DFT results

wurtzite aluminum nitride, Zr–Sc defect pair (Zr_Al–Sc_Al), charge 0, spin 1/2, about C1 symmetry, nucleus: Al with 4 N at 1.84 to 1.91 Å, 5.35 Å from the atom with the most spin by r2SCAN on HSE06 geometries → ²⁷Al C_Q 2.99 MHz, ∫(ρ↑ − ρ↓) dV over the atom's Voronoi cell 0.005 electrons
α-alumina, substitutional vanadium on the Al site, charge +1, spin 1/2, about C1 symmetry, nucleus: Al with 6 O at 1.83 to 2.00 Å, 2.83 Å from the atom with the most spin by DFT-HSE06 (remark: the sign means little, as η is near 1) → ²⁷Al C_Q -2.06 MHz, EFG asymmetry (V_xx − V_yy)/V_zz 0.98